Relaxed structures from a DFT study of MgCp2 adsorbed on hydroxylated monoclinic HfO2(001), with 7.6 bridging OH per nm²

They can include metastable forms and reference structures, such as a clean host or a free molecule. Learned potentials proposed many of the starting structures, and made any amorphous part.

A slab (C10H26Hf32MgO72), relaxed in r2SCAN+rVV10 with the first 36 atoms held:
141
Lattice="10.179 0 0 0 10.3684 0 0 0 32" pbc="T T F"
H 3.292 1.962 5
H 8.381 1.962 5.001
H 3.289 7.146 5
H 8.379 7.145 5
O 3.831 1.323 5.473
O 8.92 1.323 5.473
O 3.829 6.508 5.472
O 8.919 6.507 5.472
H 0.565 0.193 5.641
H 5.654 0.192 5.641
H 0.564 5.377 5.64
H 5.653 5.374 5.643
O 4.339 3.885 5.775
O 9.429 3.885 5.775
O 4.34 9.069 5.774
O 9.429 9.069 5.774
O 1.188 0.791 6.1
O 6.277 0.791 6.099
O 1.187 5.975 6.099
O 6.276 5.973 6.1
Hf 2.993 4.966 6.691
Hf 8.083 4.966 6.691
Hf 2.994 10.15 6.691
Hf 8.083 10.15 6.691
Hf 5.069 2.405 6.925
Hf 10.159 2.406 6.925
Hf 5.069 7.59 6.924
Hf 10.158 7.59 6.924
O 1.733 3.438 7.218
O 6.823 3.437 7.218
O 1.733 8.621 7.218
O 6.823 8.621 7.218
O 3.591 1.225 8.029
O 8.681 1.225 8.029
O 3.591 6.409 8.028
O 8.681 6.409 8.028
O 4.037 3.887 8.31
O 9.121 3.888 8.319
O 4.035 9.07 8.308
O 9.122 9.07 8.311
O 0.816 1.643 8.83
O 5.904 1.645 8.834
O 0.812 6.827 8.835
O 5.908 6.827 8.834
Hf 2.463 2.772 9.199
Hf 7.548 2.776 9.207
Hf 2.463 7.953 9.198
Hf 7.554 7.956 9.206
Hf 4.697 0.217 9.651
Hf 9.787 0.219 9.651
Hf 4.71 5.398 9.655
Hf 9.786 5.404 9.661
O 1.296 4.263 9.937
O 1.296 9.441 9.94
O 6.386 9.44 9.943
O 6.397 4.263 9.959
O 3.13 1.328 10.592
O 8.218 1.33 10.596
O 3.138 6.51 10.59
O 8.211 6.514 10.626
O 3.626 3.839 10.869
O 8.711 3.848 10.898
O 3.619 9.024 10.869
O 8.711 9.02 10.876
O 0.362 0.91 11.52
O 5.453 0.902 11.523
O 0.361 6.092 11.531
O 5.461 6.087 11.536
Hf 2.054 4.946 11.809
Hf 2.048 10.127 11.809
Hf 7.147 10.136 11.81
Hf 7.158 4.958 11.853
Hf 4.295 2.399 12.261
Hf 9.378 2.4 12.275
Hf 4.284 7.578 12.259
Hf 9.367 7.572 12.292
O 0.866 3.5 12.604
O 5.976 3.494 12.609
O 0.841 8.697 12.622
O 5.943 8.699 12.625
O 2.704 6.465 13.147
O 2.719 1.271 13.154
O 7.794 1.288 13.166
O 7.783 6.471 13.255
O 3.175 3.94 13.423
O 3.164 9.127 13.43
O 8.248 9.134 13.429
O 8.292 3.976 13.502
O 10.107 1.714 14.229
O 5 1.758 14.248
O 4.998 6.936 14.231
O 10.079 6.929 14.265
Hf 1.687 2.733 14.504
Hf 6.766 2.763 14.531
Hf 1.673 7.953 14.534
Hf 6.742 7.963 14.528
Hf 3.751 0.214 14.775
Hf 8.827 0.215 14.778
Hf 3.721 5.407 14.771
Hf 8.852 5.42 14.919
O 0.433 4.272 15.309
O 5.526 4.374 15.274
O 0.453 9.576 15.346
O 5.592 9.622 15.3
O 2.424 1.312 15.71
O 7.487 1.294 15.717
O 2.398 6.501 15.674
H 6.214 10.247 15.733
H 6.118 4.967 15.771
O 7.392 6.473 15.835
H 1.091 10.172 15.787
O 2.864 3.87 15.987
O 7.9 3.854 16.046
H 1.011 4.694 15.965
O 8.009 9.009 15.968
O 2.902 9.051 15.953
H 3.374 3.213 16.466
H 4.64 7.431 16.508
H 8.642 8.457 16.454
H 8.386 3.206 16.561
H 3.206 8.569 16.73
H 0.757 6.266 16.809
C 10.114 6.336 17.505
C 4.923 7.234 17.529
H 4.483 5.052 17.797
Mg 7.138 6.624 17.826
H 10.099 8.54 17.833
H 9.689 4.231 18.09
C 9.725 7.561 18.102
C 9.53 5.288 18.247
C 4.882 5.977 18.19
H 5.598 9.241 18.228
C 5.429 8.195 18.44
C 8.898 7.272 19.2
C 8.762 5.851 19.284
C 5.342 6.177 19.512
C 5.669 7.537 19.666
H 8.492 7.99 19.896
H 8.241 5.31 20.061
H 5.417 5.415 20.274
H 6.059 7.995 20.563

A slab (C10H26Hf32MgO72), relaxed in r2SCAN+rVV10 with the first 36 atoms held:
141
Lattice="10.179 0 0 0 10.3684 0 0 0 32" pbc="T T F"
H 3.292 1.962 5
H 8.381 1.962 5.001
H 3.289 7.146 5
H 8.379 7.145 5
O 3.831 1.323 5.473
O 8.92 1.323 5.473
O 3.829 6.508 5.472
O 8.919 6.507 5.472
H 0.565 0.193 5.641
H 5.654 0.192 5.641
H 0.564 5.377 5.64
H 5.653 5.374 5.643
O 4.339 3.885 5.775
O 9.429 3.885 5.775
O 4.34 9.069 5.774
O 9.429 9.069 5.774
O 1.188 0.791 6.1
O 6.277 0.791 6.099
O 1.187 5.975 6.099
O 6.276 5.973 6.1
Hf 2.993 4.966 6.691
Hf 8.083 4.966 6.691
Hf 2.994 10.15 6.691
Hf 8.083 10.15 6.691
Hf 5.069 2.405 6.925
Hf 10.159 2.406 6.925
Hf 5.069 7.59 6.924
Hf 10.158 7.59 6.924
O 1.733 3.438 7.218
O 6.823 3.437 7.218
O 1.733 8.621 7.218
O 6.823 8.621 7.218
O 3.591 1.225 8.029
O 8.681 1.225 8.029
O 3.591 6.409 8.028
O 8.681 6.409 8.028
O 4.034 3.886 8.308
O 9.124 3.886 8.309
O 4.04 9.073 8.307
O 9.121 9.072 8.322
O 0.81 1.644 8.837
O 5.902 1.653 8.843
O 0.817 6.827 8.828
O 5.899 6.838 8.844
Hf 2.463 2.767 9.197
Hf 7.557 2.772 9.205
Hf 2.464 7.956 9.194
Hf 7.547 7.964 9.212
Hf 4.699 5.396 9.649
Hf 9.787 5.404 9.649
Hf 4.713 0.212 9.657
Hf 9.783 0.221 9.664
O 1.296 4.257 9.938
O 6.392 4.26 9.938
O 1.298 9.451 9.929
O 6.415 9.473 9.944
O 3.142 1.326 10.59
O 8.209 1.331 10.629
O 3.132 6.513 10.588
O 8.216 6.516 10.601
O 3.616 3.837 10.867
O 8.714 3.836 10.872
O 3.632 9.02 10.855
O 8.715 9.037 10.912
O 0.362 0.908 11.533
O 0.363 6.094 11.512
O 5.437 6.051 11.531
O 5.448 0.877 11.566
Hf 2.049 4.948 11.804
Hf 7.149 4.95 11.812
Hf 2.053 10.123 11.8
Hf 7.162 10.136 11.864
Hf 4.307 7.582 12.244
Hf 4.277 2.398 12.259
Hf 9.368 2.393 12.287
Hf 9.375 7.575 12.28
O 6.04 8.594 12.531
O 0.84 3.523 12.627
O 5.948 3.501 12.619
O 0.872 8.668 12.585
O 2.693 1.278 13.143
O 2.735 6.456 13.146
O 7.792 6.458 13.179
O 7.794 1.285 13.256
O 3.162 3.95 13.429
O 8.249 3.95 13.423
O 3.183 9.12 13.396
O 8.306 9.149 13.556
O 10.119 6.87 14.204
O 4.953 1.81 14.257
O 10.081 1.759 14.264
O 5.01 6.949 14.256
Hf 1.671 2.797 14.543
Hf 6.731 2.77 14.52
Hf 1.697 7.89 14.479
Hf 6.77 7.939 14.522
Hf 3.717 0.233 14.736
Hf 3.748 5.403 14.782
Hf 8.841 5.382 14.79
Hf 8.873 0.268 14.932
O 5.592 9.652 15.002
H 6.174 0.013 15.328
O 5.573 4.418 15.325
O 0.422 9.434 15.264
O 0.472 4.398 15.373
O 2.416 1.352 15.682
O 2.354 6.431 15.689
O 7.565 6.531 15.738
O 7.281 1.208 15.806
H 1.107 5.034 15.773
H 6.194 4.988 15.815
O 7.988 3.785 15.923
O 2.909 9.016 15.877
H 1.016 9.925 15.853
O 2.937 3.868 15.993
O 7.815 9.111 16.185
H 3.466 3.198 16.433
H 8.381 3.23 16.617
H 8.338 8.407 16.588
H 0.766 1.19 16.753
H 3 8.815 16.812
H 3.997 0.695 17.166
C 10.068 1.062 17.371
H 4.931 8.477 17.398
Mg 7.068 0.218 17.625
C 4.704 0.291 17.882
H 9.625 3.19 17.866
H 10.138 9.257 17.881
C 9.428 2.14 18.043
C 5.097 9.305 18.073
C 9.749 10.246 18.082
C 5.158 1.038 19
C 8.868 0.207 19.12
C 8.662 1.622 19.087
H 4.98 2.09 19.168
C 5.79 9.232 19.299
H 6.232 8.339 19.718
H 8.072 2.189 19.791
C 5.814 0.152 19.871
H 8.494 9.896 19.87
H 6.291 0.421 20.802

A slab (C10H26Hf32MgO72), relaxed in r2SCAN+rVV10 with the first 36 atoms held:
141
Lattice="10.179 0 0 0 10.3684 0 0 0 32" pbc="T T F"
H 3.292 1.962 5
H 8.381 1.962 5.001
H 3.289 7.146 5
H 8.379 7.145 5
O 3.831 1.323 5.473
O 8.92 1.323 5.473
O 3.829 6.508 5.472
O 8.919 6.507 5.472
H 0.565 0.193 5.641
H 5.654 0.192 5.641
H 0.564 5.377 5.64
H 5.653 5.374 5.643
O 4.339 3.885 5.775
O 9.429 3.885 5.775
O 4.34 9.069 5.774
O 9.429 9.069 5.774
O 1.188 0.791 6.1
O 6.277 0.791 6.099
O 1.187 5.975 6.099
O 6.276 5.973 6.1
Hf 2.993 4.966 6.691
Hf 8.083 4.966 6.691
Hf 2.994 10.15 6.691
Hf 8.083 10.15 6.691
Hf 5.069 2.405 6.925
Hf 10.159 2.406 6.925
Hf 5.069 7.59 6.924
Hf 10.158 7.59 6.924
O 1.733 3.438 7.218
O 6.823 3.437 7.218
O 1.733 8.621 7.218
O 6.823 8.621 7.218
O 3.591 1.225 8.029
O 8.681 1.225 8.029
O 3.591 6.409 8.028
O 8.681 6.409 8.028
O 4.034 3.886 8.308
O 9.124 3.886 8.309
O 4.04 9.074 8.306
O 9.121 9.072 8.322
O 0.81 1.645 8.837
O 5.902 1.653 8.843
O 0.817 6.827 8.828
O 5.899 6.839 8.844
Hf 2.463 2.767 9.197
Hf 7.557 2.772 9.205
Hf 2.464 7.956 9.194
Hf 7.546 7.965 9.212
Hf 4.699 5.397 9.649
Hf 9.787 5.404 9.649
Hf 4.713 0.213 9.656
Hf 9.783 0.221 9.663
O 1.296 4.258 9.937
O 6.392 4.26 9.937
O 1.298 9.451 9.929
O 6.415 9.473 9.944
O 3.142 1.326 10.59
O 8.209 1.331 10.629
O 3.132 6.513 10.587
O 8.216 6.516 10.601
O 3.616 3.838 10.867
O 8.714 3.837 10.872
O 3.632 9.02 10.855
O 8.715 9.037 10.912
O 0.362 0.908 11.532
O 0.363 6.094 11.511
O 5.436 6.052 11.531
O 5.448 0.878 11.565
Hf 2.049 4.948 11.804
Hf 7.149 4.95 11.811
Hf 2.053 10.124 11.8
Hf 7.162 10.136 11.863
Hf 4.306 7.583 12.244
Hf 4.277 2.398 12.259
Hf 9.368 2.394 12.286
Hf 9.375 7.575 12.28
O 6.04 8.595 12.531
O 0.84 3.523 12.625
O 5.948 3.502 12.619
O 0.871 8.668 12.585
O 2.693 1.278 13.143
O 2.735 6.457 13.146
O 7.792 6.459 13.179
O 7.794 1.286 13.256
O 3.162 3.95 13.428
O 8.248 3.951 13.423
O 3.183 9.12 13.396
O 8.306 9.149 13.557
O 10.119 6.871 14.204
O 4.953 1.811 14.256
O 10.081 1.759 14.263
O 5.009 6.95 14.256
Hf 1.67 2.798 14.542
Hf 6.73 2.771 14.52
Hf 1.697 7.891 14.479
Hf 6.769 7.94 14.521
Hf 3.717 0.234 14.736
Hf 3.748 5.403 14.781
Hf 8.84 5.383 14.79
Hf 8.873 0.269 14.933
O 5.591 9.653 15.004
H 6.175 0.014 15.328
O 5.573 4.419 15.323
O 0.421 9.432 15.265
O 0.471 4.399 15.37
O 2.415 1.353 15.681
O 2.354 6.432 15.688
O 7.565 6.533 15.738
O 7.279 1.209 15.805
H 1.107 5.035 15.771
H 6.193 4.989 15.815
O 7.985 3.787 15.923
O 2.909 9.017 15.877
H 1.016 9.922 15.855
O 2.936 3.869 15.992
O 7.813 9.112 16.185
H 3.464 3.199 16.435
H 8.379 3.233 16.617
H 8.335 8.408 16.587
H 0.766 1.182 16.747
H 3.002 8.814 16.812
H 3.987 0.693 17.166
C 10.066 1.063 17.364
H 4.926 8.479 17.41
Mg 7.062 0.223 17.624
H 9.642 3.196 17.847
C 4.697 0.296 17.881
H 10.123 9.261 17.89
C 9.435 2.149 18.031
C 5.092 9.311 18.081
C 9.739 10.253 18.083
C 5.152 1.049 18.994
C 8.862 0.227 19.12
C 8.667 1.643 19.078
H 4.972 2.102 19.157
C 5.786 9.246 19.306
H 6.228 8.356 19.73
H 8.079 2.219 19.778
C 5.809 0.17 19.871
H 8.484 9.924 19.875
H 6.286 0.446 20.799

A slab (C10H26Hf32MgO72), relaxed in r2SCAN+rVV10 with the first 36 atoms held:
141
Lattice="10.179 0 0 0 10.3684 0 0 0 32" pbc="T T F"
H 3.292 1.962 5
H 8.381 1.962 5.001
H 3.289 7.146 5
H 8.379 7.145 5
O 3.831 1.323 5.473
O 8.92 1.323 5.473
O 3.829 6.508 5.472
O 8.919 6.507 5.472
H 0.565 0.193 5.641
H 5.654 0.192 5.641
H 0.564 5.377 5.64
H 5.653 5.374 5.643
O 4.339 3.885 5.775
O 9.429 3.885 5.775
O 4.34 9.069 5.774
O 9.429 9.069 5.774
O 1.188 0.791 6.1
O 6.277 0.791 6.099
O 1.187 5.975 6.099
O 6.276 5.973 6.1
Hf 2.993 4.966 6.691
Hf 8.083 4.966 6.691
Hf 2.994 10.15 6.691
Hf 8.083 10.15 6.691
Hf 5.069 2.405 6.925
Hf 10.159 2.406 6.925
Hf 5.069 7.59 6.924
Hf 10.158 7.59 6.924
O 1.733 3.438 7.218
O 6.823 3.437 7.218
O 1.733 8.621 7.218
O 6.823 8.621 7.218
O 3.591 1.225 8.029
O 8.681 1.225 8.029
O 3.591 6.409 8.028
O 8.681 6.409 8.028
O 4.039 3.887 8.308
O 9.122 3.89 8.316
O 4.036 9.071 8.307
O 9.122 9.071 8.311
O 5.904 1.645 8.835
O 0.81 1.653 8.843
O 0.805 6.839 8.845
O 5.907 6.827 8.834
Hf 2.464 2.775 9.2
Hf 7.55 2.775 9.205
Hf 2.465 7.954 9.198
Hf 7.554 7.955 9.204
Hf 4.697 0.216 9.65
Hf 9.787 0.215 9.654
Hf 4.709 5.398 9.654
Hf 9.787 5.403 9.661
O 1.311 4.285 9.919
O 6.386 9.441 9.944
O 1.303 9.45 9.933
O 6.397 4.263 9.954
O 3.128 1.325 10.593
O 8.218 1.33 10.596
O 3.136 6.508 10.591
O 8.211 6.513 10.623
O 3.631 3.836 10.863
O 8.714 3.844 10.887
O 3.622 9.02 10.865
O 8.71 9.017 10.874
O 0.342 0.874 11.542
O 5.452 0.899 11.525
O 5.458 6.083 11.536
O 0.346 6.066 11.555
Hf 2.058 4.946 11.806
Hf 7.157 4.955 11.844
Hf 2.051 10.126 11.808
Hf 7.147 10.135 11.811
Hf 4.297 2.4 12.258
Hf 9.383 2.403 12.268
Hf 4.285 7.578 12.26
Hf 9.362 7.576 12.289
O 0.916 3.432 12.538
O 5.978 3.49 12.607
O 0.859 8.667 12.602
O 5.947 8.695 12.626
O 2.726 1.273 13.156
O 7.798 1.287 13.169
O 2.708 6.468 13.153
O 7.777 6.468 13.249
O 3.191 3.956 13.418
O 3.166 9.132 13.42
O 8.251 9.139 13.428
O 8.29 3.976 13.475
O 4.991 6.939 14.241
O 5 1.763 14.254
O 10.09 1.764 14.259
O 10.043 6.979 14.288
Hf 1.699 2.733 14.494
Hf 6.774 2.758 14.529
Hf 1.666 7.939 14.523
Hf 6.746 7.965 14.535
Hf 3.757 0.205 14.772
Hf 8.831 0.223 14.777
Hf 3.729 5.398 14.782
Hf 8.85 5.416 14.885
O 0.532 4.419 15.101
O 5.557 4.382 15.285
O 0.48 9.612 15.3
O 5.608 9.63 15.298
H 1.15 5.096 15.477
O 2.409 1.277 15.703
O 7.47 1.282 15.718
O 2.294 6.414 15.658
H 1.119 10.239 15.704
H 6.23 10.274 15.707
H 6.152 5.002 15.751
O 7.395 6.476 15.83
O 2.932 8.988 15.916
O 2.904 3.828 15.967
O 7.988 3.835 16.011
O 8.037 9.011 15.972
H 3.424 3.174 16.441
H 8.694 8.449 16.415
H 4.638 7.387 16.465
H 8.422 3.224 16.61
H 3.175 8.585 16.757
H 0.47 5.326 17.146
H 0.348 8.011 17.256
C 4.933 7.231 17.489
C 9.946 5.906 17.717
H 4.551 5.053 17.849
Mg 7.181 6.701 17.823
C 9.94 7.314 17.84
H 5.556 9.285 18.099
C 4.919 6.006 18.205
C 5.409 8.247 18.359
C 9.148 5.375 18.758
C 9.125 7.66 18.935
H 9.002 4.327 18.98
H 8.938 8.659 19.305
C 5.363 6.278 19.519
C 8.665 6.45 19.53
C 5.659 7.651 19.613
H 5.459 5.551 20.312
H 8.077 6.371 20.43
H 6.045 8.158 20.485

A slab (C10H26Hf32MgO72), relaxed in r2SCAN+rVV10 with the first 36 atoms held:
141
Lattice="10.179 0 0 0 10.3684 0 0 0 32" pbc="T T F"
H 3.292 1.962 5
H 8.381 1.962 5.001
H 3.289 7.146 5
H 8.379 7.145 5
O 3.831 1.323 5.473
O 8.92 1.323 5.473
O 3.829 6.508 5.472
O 8.919 6.507 5.472
H 0.565 0.193 5.641
H 5.654 0.192 5.641
H 0.564 5.377 5.64
H 5.653 5.374 5.643
O 4.339 3.885 5.775
O 9.429 3.885 5.775
O 4.34 9.069 5.774
O 9.429 9.069 5.774
O 1.188 0.791 6.1
O 6.277 0.791 6.099
O 1.187 5.975 6.099
O 6.276 5.973 6.1
Hf 2.993 4.966 6.691
Hf 8.083 4.966 6.691
Hf 2.994 10.15 6.691
Hf 8.083 10.15 6.691
Hf 5.069 2.405 6.925
Hf 10.159 2.406 6.925
Hf 5.069 7.59 6.924
Hf 10.158 7.59 6.924
O 1.733 3.438 7.218
O 6.823 3.437 7.218
O 1.733 8.621 7.218
O 6.823 8.621 7.218
O 3.591 1.225 8.029
O 8.681 1.225 8.029
O 3.591 6.409 8.028
O 8.681 6.409 8.028
O 4.034 3.887 8.313
O 9.122 3.887 8.315
O 4.034 9.072 8.312
O 9.123 9.071 8.312
O 0.816 1.641 8.832
O 5.904 1.644 8.834
O 0.816 6.825 8.833
O 5.905 6.827 8.835
Hf 2.462 2.771 9.203
Hf 7.551 2.772 9.204
Hf 2.462 7.955 9.201
Hf 7.552 7.956 9.203
Hf 4.698 0.218 9.655
Hf 9.788 0.219 9.655
Hf 4.702 5.401 9.656
Hf 9.788 5.403 9.656
O 1.294 4.255 9.95
O 1.295 9.441 9.947
O 6.388 9.445 9.944
O 6.388 4.258 9.952
O 3.13 1.328 10.597
O 8.218 1.328 10.599
O 3.131 6.511 10.596
O 8.219 6.511 10.598
O 3.623 3.84 10.879
O 8.711 3.841 10.886
O 3.62 9.025 10.876
O 8.712 9.023 10.877
O 0.364 0.911 11.529
O 5.452 0.906 11.533
O 0.366 6.093 11.528
O 5.454 6.087 11.533
Hf 2.052 4.945 11.82
Hf 7.149 4.95 11.829
Hf 2.054 10.133 11.818
Hf 7.145 10.134 11.818
Hf 4.291 2.403 12.275
Hf 9.374 2.399 12.277
Hf 4.284 7.58 12.268
Hf 9.379 7.582 12.274
O 0.853 3.513 12.633
O 5.954 3.509 12.632
O 0.857 8.7 12.63
O 5.946 8.693 12.616
O 2.715 1.278 13.17
O 7.796 1.285 13.175
O 2.702 6.462 13.168
O 7.81 6.468 13.174
O 3.168 3.94 13.439
O 3.174 9.127 13.443
O 8.259 9.135 13.436
O 8.267 3.955 13.463
O 4.995 6.94 14.25
O 10.095 1.737 14.258
O 5 1.761 14.277
O 10.094 6.937 14.271
Hf 1.674 2.757 14.539
Hf 6.758 7.945 14.528
Hf 1.683 7.951 14.542
Hf 6.769 2.764 14.556
Hf 3.744 0.22 14.789
Hf 8.833 0.212 14.789
Hf 3.743 5.4 14.785
Hf 8.83 5.404 14.826
O 0.466 4.352 15.34
O 5.557 4.399 15.337
O 0.475 9.577 15.342
O 5.563 9.58 15.333
O 2.393 1.294 15.722
O 7.489 1.29 15.725
O 2.45 6.522 15.723
O 7.423 6.463 15.698
H 6.181 5.024 15.764
H 1.092 10.196 15.782
H 6.186 10.184 15.786
O 2.898 3.862 16.002
O 7.986 3.853 16.015
H 1.026 4.845 15.963
O 7.998 9.024 15.985
O 2.915 9.057 16.016
H 3.477 8.384 16.41
H 3.425 3.223 16.487
H 8.515 3.238 16.529
H 8.51 8.421 16.529
H 10.021 6.951 16.655
C 9.972 6.616 17.685
H 1.513 0.171 17.985
H 8.983 0.368 18.044
H 1.939 6.235 18.13
H 7.796 6.708 18.158
C 0.919 6.275 18.482
C 8.807 6.542 18.497
C 0.87 10.356 18.835
C 9.633 0.093 18.865
Mg 0.009 8.247 19.324
C 0.449 5.994 19.785
C 9.217 6.161 19.795
C 1.305 9.986 20.134
C 9.197 10.16 20.181
H 2.331 9.844 20.441
H 8.173 10.165 20.524
H 1.056 5.688 20.624
H 8.566 5.999 20.641
C 0.161 9.867 20.966
H 0.162 9.613 22.016

A slab (C10H26Hf32MgO72), relaxed in r2SCAN+rVV10 with the first 36 atoms held:
141
Lattice="10.179 0 0 0 10.3684 0 0 0 32" pbc="T T F"
H 3.292 1.962 5
H 8.381 1.962 5.001
H 3.289 7.146 5
H 8.379 7.145 5
O 3.831 1.323 5.473
O 8.92 1.323 5.473
O 3.829 6.508 5.472
O 8.919 6.507 5.472
H 0.565 0.193 5.641
H 5.654 0.192 5.641
H 0.564 5.377 5.64
H 5.653 5.374 5.643
O 4.339 3.885 5.775
O 9.429 3.885 5.775
O 4.34 9.069 5.774
O 9.429 9.069 5.774
O 1.188 0.791 6.1
O 6.277 0.791 6.099
O 1.187 5.975 6.099
O 6.276 5.973 6.1
Hf 2.993 4.966 6.691
Hf 8.083 4.966 6.691
Hf 2.994 10.15 6.691
Hf 8.083 10.15 6.691
Hf 5.069 2.405 6.925
Hf 10.159 2.406 6.925
Hf 5.069 7.59 6.924
Hf 10.158 7.59 6.924
O 1.733 3.438 7.218
O 6.823 3.437 7.218
O 1.733 8.621 7.218
O 6.823 8.621 7.218
O 3.591 1.225 8.029
O 8.681 1.225 8.029
O 3.591 6.409 8.028
O 8.681 6.409 8.028
O 4.034 3.886 8.308
O 9.124 3.887 8.307
O 4.041 9.075 8.305
O 9.121 9.072 8.319
O 0.806 1.652 8.843
O 5.901 1.654 8.843
O 0.813 6.834 8.837
O 5.899 6.838 8.844
Hf 2.463 2.768 9.199
Hf 7.557 2.771 9.203
Hf 2.466 7.957 9.194
Hf 7.547 7.964 9.21
Hf 4.698 5.396 9.65
Hf 9.789 5.401 9.65
Hf 4.711 0.214 9.656
Hf 9.785 0.218 9.662
O 1.303 4.266 9.933
O 6.39 4.257 9.938
O 1.308 9.462 9.919
O 6.415 9.476 9.939
O 3.139 1.326 10.593
O 8.208 1.33 10.626
O 3.13 6.511 10.59
O 8.217 6.515 10.599
O 3.619 3.835 10.869
O 8.714 3.834 10.864
O 3.635 9.017 10.85
O 8.715 9.034 10.904
O 0.353 0.889 11.542
O 5.436 6.049 11.531
O 0.35 6.07 11.531
O 5.444 0.878 11.57
Hf 2.049 4.942 11.81
Hf 7.15 4.95 11.807
Hf 2.059 10.127 11.796
Hf 7.157 10.135 11.855
Hf 4.304 7.58 12.242
Hf 4.278 2.403 12.268
Hf 9.367 2.394 12.279
Hf 9.38 7.58 12.274
O 6.04 8.587 12.524
O 0.86 3.487 12.603
O 5.949 3.505 12.629
O 0.897 8.641 12.552
O 2.699 1.28 13.153
O 7.788 1.286 13.249
O 2.735 6.457 13.15
O 7.794 6.461 13.175
O 3.161 3.95 13.432
O 8.254 3.956 13.409
O 3.194 9.129 13.389
O 8.304 9.153 13.536
O 10.097 6.931 14.226
O 4.951 1.82 14.28
O 10.064 1.773 14.265
O 5.011 6.942 14.257
Hf 1.664 2.77 14.547
Hf 6.741 2.78 14.528
Hf 1.701 7.901 14.473
Hf 6.771 7.931 14.513
Hf 3.725 0.228 14.742
Hf 3.746 5.394 14.788
Hf 8.848 5.39 14.777
Hf 8.871 0.263 14.899
O 5.62 9.662 14.992
O 0.487 9.536 15.186
H 6.204 0.04 15.278
O 5.577 4.42 15.345
O 0.51 4.453 15.273
H 1.099 10.174 15.612
O 2.354 1.274 15.687
H 1.139 5.111 15.661
O 2.339 6.416 15.683
O 7.562 6.535 15.737
O 7.289 1.209 15.799
H 6.202 5.006 15.813
O 8.029 3.787 15.893
O 2.96 8.971 15.852
O 2.937 3.826 15.983
O 7.894 9.113 16.173
H 3.473 3.187 16.458
H 8.393 8.384 16.561
H 8.412 3.317 16.664
H 2.98 8.796 16.797
H 0.769 2.703 17.097
H 4.951 8.305 17.243
H 0.602 0.051 17.433
H 3.907 0.479 17.356
Mg 7.026 0.157 17.555
C 10.167 2.173 17.619
C 10.03 0.773 17.714
C 4.683 0.042 17.975
C 5.159 9.068 17.98
C 9.194 2.776 18.429
H 9.066 3.838 18.594
C 8.992 0.513 18.657
C 5.221 0.693 19.117
C 8.471 1.757 19.078
C 5.99 8.909 19.106
H 8.808 9.925 19.134
H 5.015 1.71 19.416
H 6.509 8.001 19.382
H 7.701 1.91 19.819
C 6.017 10.132 19.812
H 6.575 10.325 20.716
